DFT results

Au$_{3}$Cu in Pmmn, no. 59, -1.6% biaxial strain in the (001) plane; PBEsol; density of states within about 0.2 eV of the Fermi level 0.303 states/eV per atom; energy relative to the unstrained cell 5.542 meV/atom; mean in-plane stress, positive in tension -3.343 GPa
C$_{18}$H$_{12}$Br$_{4}$ in P$\bar{1}$, no. 2; DSH (remark: doubtful: the k-mesh, or the interpolation on it, may be too coarse); calculated band gap 2.4 eV
AlInMgSc in Pmmm, no. 47; r2SCAN+SOC; calculated band gap 0.0 eV
Al$_{4}$GaSb$_{5}$ in I$\bar{4}$, no. 82; HSE06; calculated band gap 1.7 eV; vs experiment: Al0.8Ga0.2Sb (alloy, F-43m): band gap = 1.49 eV (300 K, cast ingot, p-type 8.6e17 to 2.8e18 cm-3, optical)
Ag$_{2}$ClCsO in P4/mmm, no. 123; HSE06 (remark: doubtful: it includes the strain energy of another functional's geometry); energy of formation -0.7 eV/atom
δ-CW, -0.75% biaxial strain in the (11-20) plane; HSE06; calculated band gap 0.0 eV; vs experiment: unstrained CW (P-6m2): band gap = 0 eV (a metal, no gap)
CaV2Se4 in C2/m; PET-OMat-S (machine-learned potential); volume 23 Å³/atom
GeMn$_{4}$SiV$_{2}$ in P4/mmm, no. 123; HSE12; bulk modulus 270 GPa
L1₂-ordered AgPt$_{3}$, +1% uniaxial strain along [110]; PET-OMAD-S (machine-learned potential); energy relative to the unstrained cell 0.812 meV/atom; uniaxial stress, positive in tension 1.670 GPa
MnNi$_{4}$Pt in Cmmm, no. 65; PBEsol; density of states within about 0.2 eV of the Fermi level 1.036 states/eV per atom; spin polarisation near the Fermi level -32.43 %; largest spin moment on one atom 3.273 μB
CoCuAuNi2 in P4mm, +1.6% biaxial strain in the (001) plane, other dimensions held; r2SCAN; calculated band gap 0.0 eV
Cl$_{2}$ILi$_{2}$Tl in I$\bar{4}$2m, no. 121; PBEsol; volume 26 Å³/atom
GaNbO$_{4}$ in C2/m, no. 12, +4.5% biaxial strain in the (001) plane, other dimensions held; HSE06; calculated band gap 4.9 eV
Cd$_{2}$Se$_{5}$Sn$_{2}$Zn in R3m, no. 160, at 3 GPa; vdW-DF2; density of states within about 0.2 eV of the Fermi level 0.120 states/eV per atom
GeLa$_{3}$S$_{2}$ in C2/m, no. 12, Immm order; r2SCAN; density of states within about 0.4 eV of the Fermi level 0.339 states/eV per atom
Se$_{5}$Sn$_{4}$Te$_{3}$Zn$_{4}$ in Cmm2, no. 35; rev-vdW-DF2; energy of formation -0.4 eV/atom